DFT results

- cubic titanium nitride in Fm-3m, B step (close-packed, with a triangular microfacet) on the Ti-ended (111) surface, 1 ML step without reconstruction, from vicinal (331) (w_terrace = 6.0 Å), 2nd most stable step-edge termination at mid-range μ in PBEsol, CN_min = 2 (Ti), ΔN_N = −0.33 per period referenced to bulk and terraces: RPBE on rescaled PBEsol geometries (remark: the same calculation in r2SCAN+rVV10 missed its lab check; the unreconstructed terrace may be unstable against steps) step formation energy per period at chemical potentials midway between the elemental limits 674 meV, formation energy per unit length of step edge (chemical potentials centered between the pure-element bounds) 222.6 meV/Å, titanium-rich step-edge formation energy per repeat (μ_Ti at its pure-element value) 162 meV, nitrogen-rich step-edge formation energy per repeat (μ_N at its pure-element value) 1185 meV